Simulation summary

monoclinic Y6C3Te2 (C2/m, no. 12) by r2SCAN meta-GGA => computed band gap with spin-orbit coupling 0.00 eV
CaHgSi (Cmcm) by r2SCAN meta-GGA => unscreened plasma energy of free electrons 4.72 eV, least unscreened plasma energy over polarisations 3.26 eV, lowest plasmon 11.78 eV, sunlight absorbed by an opaque piece 46 %, daylight through a 10 nm film 28 %, width of hyperbolic range 0.00 eV
V2FePtN (P4/mmm) by r2SCAN meta-GGA => interband ε2 (0.5 eV) 71, interband ε2 (0.75 eV) 61, interband ε2 (1 eV) 40, interband ε2 (1.25 eV) 32, interband ε2 (1.5 eV) 28, interband ε2 (2 eV) 23
CaAu8Sb3 (P1) by r2SCAN meta-GGA => volume 20.9 Å³/atom